GaPtTiLi (space group F4̄3m, cubic)
functional: PBE0
calculated band gap: 2.39 eV

Ir₆WTa (space group P6̄m2, hexagonal)
functional: HSE06
calculated band gap: 0.00 eV

RhCoF₆ (space group R3̄, rhombohedral)
functional: HSE06
remark: doubtful
calculated band gap: 1.23 eV

hexagonal-diamond germanium
functional: rSCAN
remark: doubtful: the gap is so narrow that the bands may be crossed or inverted
calculated band gap: 0.09 eV